DFT results

- I6Na2RbY [R3, rhombohedral]: HSE06 calculated Eg^dir 4.52 eV
- AgInTe3Zn [C2221, orthorhombic]: HSE06 calculated Eg^dir 1.27 eV